| Compound | System | Method | Remark | Quadrupole coupling C_Q of ¹⁷O [MHz] | Field-gradient asymmetry η |
|---|---|---|---|---|---|
| low-density amorphous structure of InGaZnO4 at 4.75 grams per cubic centimetre | O atom (bonded to 3 In and 1 Ga; to 3 In without the defect; 3.57 Å from the defect) at interstitial H (charge -1; as a hydroxyl; nearest metals Zn at 2.5 Å, In at 2.9 Å, Ga at 3.3 Å, Ga at 3.4 Å and Zn at 3.6 Å) | DFT-r2SCAN | such values missed their lab check; a learned potential made the glass; it may ionize in a larger cell; metals trap two of the electrons, and in HSE06 such forms are almost never as stable as charge +1 | 5.09 | 0.58 |